Calculated properties

When the (100) surface of LaCuIrGe2 (space group I-4m2) (6.3 Å film) is calculated with DFT (PBEsol), the γ<sub>surf</sub> is 1.3 J m-2.

When the (11-20) IrCo<sub>4</sub>Ag<sub>3</sub> surface (space group P3m1, No. 156) (5.3 Å film) is calculated with r2SCAN+rVV10 (remark: doubtful: it includes the strain energy of another functional's geometry), the γ<sub>surf</sub> is 1.9 J m-2.